Computed values

Task: estimate the r2SCAN result for an O atom (bonded to 1 In and 2 Zn; to 1 In, 1 Ga and 2 Zn without the defect; 2.89 Å from the defect) at an O vacancy holding one H (charge +1; as H on metal; the missing O was bonded to 1 In, 2 Ga and 1 Zn; nearest metals Ga at 2.0 Å, Ga at 2.0 Å, Zn at 2.1 Å, In at 2.4 Å and Zn at 3.7 Å) in low-density amorphous structure of InGaZnO<sub>4</sub> at 5.24 grams per cubic centimetre (remark: such values missed their lab check; a learned potential made the glass; the structure isn't a minimum in HSE06).
Answer: C_Q(¹⁷O) 3.00 MHz and quadrupolar asymmetry 0.39